With HISS, we obtain for 2H-niobium disulphide (remark: doubtful: the cells may differ in a second way, such as a distortion that only some of them made, so their differences needn't come from the stated change) an electronic DOS in a window of about ±0.4 eV centered on the Fermi energy of 0.604 states/eV per atom.
With HLE17, we obtain for the ZnBeS2 (010) surface (#31) (film thickness 14.5 Å) a valence band maximum below the vacuum level of 7.50 eV.
Calculations on the ullmannite-type IrSbSe (001) surface (#198) (film thickness 12.4 Å) with GW (G0W0 from r2SCAN) yield a calculated bandgap energy of 0.98 eV.
Calculations on FeLa3C3 (#63) with HSE yield a magnetization M of 0.26 μB per atom.
Calculations on a neutral Cu vacancy (site 1 of 5) in NiCu5 (Amm2) (36-atom cell) with r²SCAN yield a mean radial shift ⟨Δr⟩ of the defect's first neighbours (negative if inward) of -0.025 Å and a maximum atomic displacement in the host lattice of 0.032 Å.
Calculations on As substituting for Te (site 3 of 3) in Cd4ZnSe2Te3 (C2) (1 in 9) with HSE (remark: doubtful: a missing or small moment may come from starting with too little spin, or none) yield a calculated maximum bandgap in the neighbourhood of the Fermi energy of 1.198 eV and a calculated gap between the highest occupied and lowest unoccupied levels of 0.000 eV.
With HISS, we obtain for the ZnCoTi2 (110) surface (#123) (film thickness 4.2 Å) a vacuum work function of 4.47 eV.
With rVV10, we obtain for a neutral Br vacancy (site 3 of 4) in molybdenum tribromide (MoBr3) (#59) (supercell of 32 atoms, under bromine-rich conditions) a formation energy of 3.13 eV.
Calculations on the Au3Mn (0001) surface (#194) (film thickness 11.7 Å) with HSE (remark: not the ground state) yield a magnetization M of 1.19 μB per atom.
Calculations on the Al5NP3As (010) surface (#44) (film thickness 7.5 Å) with HSE (remark: doubtful: it includes the strain energy of another functional's geometry) yield a specific surface energy of 0.86 J/m².
With r²SCAN, we obtain for the SnPb4Se4Te (010) surface (#8) (film thickness 6.5 Å) a conduction band minimum below the vacuum level of 3.91 eV.
With r²SCAN, we obtain for GaAlNi10As2 (#139) a calculated bandgap energy of 0.00 eV.
With r²SCAN, we obtain for Pd substituting for Cu (6-fold site) in CuFeSb (R-3m) (1 in 8) an electronic DOS in a window of about ±0.4 eV centered on the Fermi energy of 0.661 states/eV per atom, a DOS spin polarization near E_F of -39.69 %, a total spin moment m_s of the cell of 18.27 μ_B and a largest on-site spin moment of 2.466 μ_B.
With HSE, we obtain for a neutral Cu vacancy in Sc3Cu2Ga9 (Immm) (42-atom cell) an electronic DOS in a window of about ±0.4 eV centered on the Fermi energy of 0.290 states/eV per atom.
With r²SCAN, we obtain for the (100) surface of PbSe2 (I4/mcm) (6.4 Å film) a specific surface energy of 0.36 J/m².
With PET-OMAD-S (machine-learned potential), we obtain for RuMoGe4 (#11) a ΔE_f of -0.19 eV per atom.
Calculations on rubidium rhodizonate (RbC3O3) (#12) with HSE yield a calculated maximum bandgap in the neighbourhood of the Fermi energy of 2.479 eV and a calculated gap between the highest occupied and lowest unoccupied levels of 1.800 eV.
With GGA-PBEsol, we obtain for H8N2ClF (F-43m) a ΔE_f of -0.79 eV per atom.
With PET-MAD-S 1.6 (machine-learned potential), we obtain for SrLu2F8 (C2/m) a ΔE_f of -4.39 eV per atom.
With r²SCAN, we obtain for Pb replacing Al in AlCuAgSc (#216) (substitution level 1/8) an energy of substitution of 0.69 eV.
With BEEF-vdW, we obtain for a neutral Tl vacancy (site 2 of 2) in Tl6SI4 (#128) (44-atom host supercell, chemical potentials taken from the elemental phases) (remark: doubtful: it includes the strain energy of another functional's geometry) a formation energy of 1.85 eV.
With HSE, we obtain for the Ga2Si2O7 (010) surface (#14) (film thickness 9.4 Å) a specific surface energy of 1.12 J/m².
With optB88-vdW, we obtain for IrSr4O6 (#167) (remark: doubtful: the smearing may have much effect on the result) a largest on-site spin moment of 0.254 μ_B.
Calculations on Sc2SbAsO8 (#2) with GGA-PBEsol yield a V/N of 11.2 A^3/atom.